Computed values

tetragonal thallium indium diselenide was studied in r2SCAN+rVV10, where its bulk-to-shear modulus ratio equals 1.96, its longitudinal sound velocity equals 2.75 km/s, its shear wave velocity equals 1.52 km/s, its average elastic wave velocity vm equals 1.69 km/s, its Debye characteristic temperature equals 166 K and its minimum lattice contribution to the thermal conductivity equals 0.35 W/m·K.
Ca3LaAu4 (Im-3m, no. 229) was studied in DFT (r2SCAN) (remark: metallic, and in good metals electrons carry most of the heat), where its bulk-to-shear modulus ratio equals 2.69, its longitudinal sound velocity equals 3.21 km/s, its shear wave velocity equals 1.60 km/s, its average elastic wave velocity vm equals 1.80 km/s, its Debye characteristic temperature equals 185 K and its minimum lattice contribution to the thermal conductivity equals 0.43 W/m·K.
Within hybrid DFT (HSE06), C26H20O4 (P-1, no. 2) is found to have a calculated band gap of 4.9 eV.
Within DFT (r2SCAN), BaSr2(BO3)2 (C2/m, no. 12) is found to have an E above hull of 84 meV per atom, an E_coh of 6.18 eV per atom and a mass density of 4.47 g/cm^3.
Ca4IrCu (C2/c, no. 15) was studied in DFT (r2SCAN), where its Vzz(Cu) equals 2.22 ×10²¹ V/m², its EFG asymmetry (Cu) equals 0.26, its Cu quadrupolar coupling constant CQ (absolute value) equals 11.8 MHz and its frequency of the uppermost Cu NQR line equals 5.98 MHz.
Zr5Ru4Al (P4/mmm) was studied in DFT (r2SCAN), where its per-atom electron population of the occupied Zr(4d) states equals 3.0, its mean energy of the filled zirconium 4d states measured from the Fermi level equals -2.92 eV, its per-atom electron population of the occupied Ru(4d) states equals 7.4, its mean energy of the filled ruthenium 4d states measured from the Fermi level equals -2.98 eV, its per-atom electron population of the occupied Al(3p) states equals 2.3 and its mean energy of the filled aluminum 3p states measured from the Fermi level equals -3.00 eV.
Within DFT (r2SCAN), Bi6SnO12 (R-3, no. 148) is found to have a nearest-neighbour Sn–O distance of 2.08 Å and a nearest-neighbour Bi–O distance of 2.19 Å.
Within DFT (r2SCAN), BaCa2Ag (Cmcm, no. 63) is found to have a per-atom electron population of the occupied Ba(5p) states of 6.0, a mean energy of the filled barium 5p states measured from the Fermi level of -14.44 eV, a per-atom electron population of the occupied Ag(4d) states of 9.9 and a mean energy of the filled silver 4d states measured from the Fermi level of -4.98 eV.
Sr2CuPdO5 (Cmc21) was studied in hybrid DFT (HSE06), where its calculated minimum direct band gap equals 1.54 eV.
Within DFT (r2SCAN), Bi2OS2 (Cmc2_1, no. 36) is found to have a bulk-to-shear modulus ratio of 2.08, a longitudinal sound velocity of 3.25 km/s, a shear wave velocity of 1.76 km/s, an average elastic wave velocity vm of 1.96 km/s, a Debye characteristic temperature of 206 K and a minimum lattice contribution to the thermal conductivity of 0.47 W/m·K.
Pt4GaGe (P4/mmm, no. 123) was studied in DFT (r2SCAN), where its density of states at the Fermi level equals 0.14 per eV per atom.
Sr5NbN4F2 (Amm2, no. 38) was studied in DFT (r2SCAN), where its bulk-to-shear modulus ratio equals 2.32, its longitudinal sound velocity equals 4.79 km/s, its shear wave velocity equals 2.50 km/s, its average elastic wave velocity vm equals 2.80 km/s, its Debye characteristic temperature equals 313 K and its minimum lattice contribution to the thermal conductivity equals 0.77 W/m·K.